Simulation summary

## a parallel bilayer of GaSe-type AlTe on InSe with its upper layer shifted 5/12 of the cell's long diagonal from AbbA AbbA stacking, sites lettered from the bottom, anions in capitals, strained to a common lattice, AbbA BccB is at 1/3
r2SCAN+rVV10 results
remark: not checked against measurements
energy relative to AbbA BccB stacking: 10.12 meV per unit cell
interlayer spacing between the facing atomic planes: 3.424 Å
electrostatic potential step (vacuum above minus below): 97.9 mV

## parallel bilayer of InSe with its upper layer shifted 1/6 of the cell's long diagonal from AbbA AbbA stacking, at -1% biaxial strain, sites lettered from the bottom, anions in capitals, AbbA BccB is at 1/3
r2SCAN+rVV10 results
remark: not checked against measurements
energy relative to AbbA BccB stacking: 51.79 meV per unit cell
interlayer spacing between the facing atomic planes: 3.559 Å
electrostatic potential step (vacuum above minus below): -0.1 mV

## parallel bilayer of GaSe in AbbA AbbA stacking, sites lettered from the bottom, anions in capitals
rev-vdW-DF2 results
remark: not checked against measurements; sensitive to the choice of valence shells
energy relative to AbbA BccB stacking: 67.55 meV per unit cell
interlayer spacing between the facing atomic planes: 3.874 Å

## bilayer of GaSe-type In2SSe (Se-In-In-S from the bottom) on InSe in AbbA AbbA stacking, sites lettered from the bottom, anions in capitals, strained to a common lattice
r2SCAN+rVV10 results
remark: not checked against measurements
energy relative to AbbA BccB stacking: 81.85 meV per unit cell
interlayer spacing between the facing atomic planes: 3.871 Å
electrostatic potential step (vacuum above minus below): -174.2 mV

## parallel bilayer of GaS in AbbA AbbA stacking, sites lettered from the bottom, anions in capitals
rev-vdW-DF2 results
remark: not checked against measurements; sensitive to the choice of valence shells
energy relative to AbbA BccB stacking: 62.60 meV per unit cell
interlayer spacing between the facing atomic planes: 3.744 Å